| Compound | System | Method | Remark | Solute binding energy relative to a substitutional site in bulk Mo, negative if bound [eV] |
|---|---|---|---|---|
| Ge solute at the Σ9(221)[1-10] STGB in bcc Mo | one solute per 0.89 nm² of GB, occupying the most loosely packed Mo site | DFT-r2SCAN | this method missed its lab check | -0.29 |